CsKNH5 (Cm) was studied in optB88-vdW, where its electron effective mass equals 0.95 m_0.

Au2ClF3 (P-1) was studied in rVV10 (remark: doubtful), where its electron effective mass equals 1.00 m_0.

Experiment gives MoS2 (P63/mmc) an electron mass of 0.85 m_e (approximate, electron-doped surface layer, density of order 1e13 cm-2, ARPES). Within r²SCAN+D3(BJ), 3R-molybdenum disulfide (R3m) (remark: doubtful) is found to have an electron effective mass of 0.66 m_0.

C5H8Se3 (C2/c) (in the C5H8Te3 lattice) was studied in DFT (LDA), where its electron effective mass equals 2.41 m_0.

CS14 (R-3m) was studied in r²SCAN+D3(BJ), where its electron effective mass equals 0.58 m_0.

Fr2AsOF5 (I4mm) (-2.4% axial strain in the [110] direction) was studied in HISS, where its electron effective mass equals 0.55 m_0.

In3Sc2N5 (C2/m) (+3% uniaxial deformation along [001], cell otherwise fixed) was studied in DFT-r2SCAN, where its electron effective mass equals 0.18 m_0.

Within TASK, In5AsSb4 (I-4) (remark: doubtful: the gap is so narrow that the bands may be inverted) is found to have an electron effective mass of 0.02 m_0.

HHgOF (Pmn2_1) was studied in r²SCAN-L, where its electron effective mass equals 0.36 m_0.

Na2ScPSe2S2 (P2/m) was studied in DFT-PBEsol, where its electron effective mass equals 0.25 m_0.

dichlorodifluoromethane (Fdd2) (at 3 GPa) was studied in PBEsol+D3, where its electron effective mass equals 2.56 m_0.

Within r²SCAN+D3(BJ), LiAgGa2Se4 (I-4) is found to have an electron effective mass of 0.18 m_0.

Within DFT-HSE06, Ag3AsS4 (Pmn21) (-1% biaxial strain in the (100) plane) is found to have an electron effective mass of 0.21 m_0.

Within rev-vdW-DF2, C3IN (P2_1/m) (at 3 GPa) is found to have an electron effective mass of 0.62 m_0.

Within HSE06+D3, C3I3N3 (R-3c) (at 1.5 GPa) is found to have an electron effective mass of 1.03 m_0.

Within WC, KClF6 (R-3m) (remark: doubtful) is found to have an electron effective mass of 2.05 m_0.